Computed values

K3Cu4Te4 [P63/mmc] / HSE06+D3 / magnetic moment per atom 0.00 μ_B/atom
CuPd3V4 [C222] / DFT (r2SCAN) (remark: the magnetic order is undecided) / magnetic moment per atom 0.84 μ_B/atom
K3AsTeS3 [Pnma] / hybrid DFT (HSE06) / E_form -0.90 eV/atom
Ru2TiO6 [Pnnm] / r2SCAN+U / crystallographic density D_x 6.04 g/cm^3 / decomposition energy (negative if stable) 43 meV/atom